Computed values

[DD-PBE0 on HSE06 geometries] diamond cubic Si (space group Fd-3m), interstitial Os, charge -1, spin 1/2, about D2d symmetry, nucleus: Si with 4 Si at 2.35 to 2.36 Å, 4.48 Å from the atom with the most spin, mean of 4 alike (remark: the isotropic part lacks core polarization): ²⁹Si Fermi contact term = 2.77 MHz, anisotropic ²⁹Si hyperfine constant b (A∥ = a + 2b) = -0.12 MHz